Task: estimate the r²SCAN-D4//ωB97X-D3(BJ) result for the gas-phase dissociation V(NtBu)F3 → VF3 + NtBu (remark: not checked against measurements).
Answer: bond dissociation energy at 0 K 4.20 eV

Task: estimate the B2GP-PLYP-D3(BJ)//ωB97X-D3(BJ) result for the gas-phase dissociation YCl3(thf) → YCl3 + THF (thf: tetrahydrofuran) (remark: not checked against measurements).
Answer: bond dissociation energy at 0 K 1.70 eV

Task: estimate the r²SCAN-D4//ωB97X-D3(BJ) result for the gas-phase dissociation Pd(OH)(dmap) → Pd(OH) + dmap (dmap: 1-dimethylamino-2-propoxo) (remark: not checked against measurements).
Answer: bond dissociation energy at 0 K 3.16 eV

Task: estimate the B2GP-PLYP-D3(BJ)//ωB97X-D3(BJ) result for the gas-phase dissociation LaH(OEt)2 → La(OEt)2 + H (remark: not checked against measurements).
Answer: bond dissociation energy at 0 K 2.65 eV

Task: estimate the CCSD(T)//ωB97X-D3(BJ) result for the gas-phase dissociation Al(NEtMe)2 → Al(NEtMe) + NEtMe (remark: not checked against measurements).
Answer: bond dissociation energy at 0 K 2.03 eV

Q: What does ωB97M-V//ωB97X-D3(BJ) give for the gas-phase dissociation MnCp(C2Me2)(CO) → MnCp(CO) + MeC≡CMe (C2Me2: 2-butyne) (remark: not checked against measurements; a ground state's spin is unsure)?
A: The bond dissociation energy at 0 K is 0.95 eV.